Task: estimate the ωB97M(2)//PBE0-D3(BJ) result for the gas-phase reaction (CH3)2NNH2 → CH3NCH2 + NH3 (remark: not checked against measurements).
Answer: 298 K enthalpy of reaction -43.7 kJ/mol

Task: estimate the rev-vdW-DF2//PBE0-D3(BJ) result for the gas-phase reaction SiH3Cl → SiH2Cl + H (remark: not checked against measurements).
Answer: 298 K enthalpy of reaction 371.9 kJ/mol

Task: estimate the PBE0-D3(BJ) result for the gas-phase reaction AlCp3 + H2O → AlCp2(OH) + CpH (remark: not checked against measurements).
Answer: molar enthalpy of reaction, Δ_rH_m, at 298 K -67.4 kJ/mol and entropy of reaction, ΔS_rxn (T = 298 K, P = 1 bar) 10 J/(mol K)

Task: estimate the r²SCAN-D4//PBE0-D3(BJ) result for the gas-phase reaction Al(N(CH3)2)F2 → Al(CH3NCH2)F + HF (remark: not checked against measurements).
Answer: 298 K enthalpy of reaction 383.5 kJ/mol

Q: What does r²SCAN-D4//PBE0-D3(BJ) give for the gas-phase reaction cyclo[CH2CH2CH2CH2CH2CH2CH2CH2] → cyclo[CH2CH2CH2CH2CH2CH2CHCH] + H2 (remark: not checked against measurements)?
A: The 298 K enthalpy of reaction is 119.3 kJ/mol.

Q: What does r²SCAN-D4//ωB97X-D3(BJ) give for the vapor-phase ligand metathesis of SiF4 with Al(CH3)3 giving SiF3CH3 and Al(CH3)2F (remark: not checked against measurements)?
A: The H(products) − H(reactants) at 298 K is -71.6 kJ/mol.

Task: estimate the ωB97M-V//ωB97X-D3(BJ) result for the gas-phase protolysis Rh(C2H4)2Cp + HCOOH → Rh(C2H4)2(HCOO) + CpH (remark: this method missed its lab check on transition metals' reaction enthalpies).
Answer: H(products) − H(reactants) at 298 K 78.0 kJ/mol, reaction Gibbs free energy (T = 100 °C, p = 1 bar) 76.0 kJ/mol, reaction Gibbs free energy (T = 200 °C, p = 1 bar) 75.5 kJ/mol, reaction Gibbs free energy (T = 300 °C, p = 1 bar) 75.1 kJ/mol and reaction Gibbs free energy (T = 400 °C, p = 1 bar) 74.7 kJ/mol

Q: What does ωB97M(2)//PBE0-D3(BJ) give for the gas-phase reaction Zr(OEt)4 + HF → ZrF(OEt)3 + EtOH (remark: not checked against measurements)?
A: The molar enthalpy of reaction, Δ_rH_m, at 298 K is -45.8 kJ/mol.

Task: estimate the CCSD(T)//PBE0-D3(BJ) result for the gas-phase reaction Ir(EtCp)(cod) + H2 → IrH(cod) + EtCpH (cod: 1,5-cyclooctadiene) (remark: not checked against measurements).
Answer: molar enthalpy of reaction, Δ_rH_m, at 298 K 247.5 kJ/mol

Task: estimate the r²SCAN+rVV10//PBE0-D3(BJ) result for the gas-phase reaction SiBr(CH3)3 → SiBr(CH3)2 + CH3 (remark: not checked against measurements).
Answer: 298 K enthalpy of reaction 356.4 kJ/mol

Task: estimate the PBE0-D3(BJ) result for the gas-phase reaction Hdmpd → CH3C(CH3)CHCCH2 + CH3 (Hdmpd: 2,4-dimethyl-1,3-pentadiene, dmpd: 2,4-dimethylpentadienyl).
Answer: 298 K enthalpy of reaction 348.5 kJ/mol and ΔS_reaction (T = 298 K, P = 1 bar) 177 J/(mol K)

Q: What does ωB97M-V//PBE0-D3(BJ) give for the gas-phase reaction MoHF3 → MoF2 + HF (remark: not checked against measurements)?
A: The molar enthalpy of reaction, Δ_rH_m, at 298 K is 208.8 kJ/mol, the Gibbs free energy change of the reaction at 298 K and 1 bar is 166 kJ/mol, the Gibbs free energy change of the reaction at 500 K and 1 bar is 137 kJ/mol and the Gibbs free energy change of the reaction at 700 K and 1 bar is 108 kJ/mol.

Q: What does r²SCAN-D4//PBE0-D3(BJ) give for the gas-phase reaction MgH2 + H2O → MgH(OH) + H2 (remark: not checked against measurements)?
A: The molar enthalpy of reaction, Δ_rH_m, at 298 K is -112.7 kJ/mol.

Task: estimate the CCSD(T)//ωB97X-D3(BJ) result for the homogeneous gas reaction RuOF4 + H → RuOF3 + HF (abstraction by H) (remark: the same calculation in ωB97M-V missed its lab check on transition metals' reaction enthalpies).
Answer: H(products) − H(reactants) at 298 K -278.6 kJ/mol

Q: What does r²SCAN-D4//PBE0-D3(BJ) give for the gas-phase reaction YI3 + H2O → YI2(OH) + HI (remark: not checked against measurements)?
A: The molar enthalpy of reaction, Δ_rH_m, at 298 K is 24.4 kJ/mol.

Task: estimate the CCSD(T)//ωB97X-D3(BJ) result for the gas-phase conversion of AlH(CH3)2 to AlH(SiCl3)(CH3) via silylation by Si2Cl6 with release of SiCl3CH3 (remark: not checked against measurements).
Answer: H(products) − H(reactants) at 298 K -31.4 kJ/mol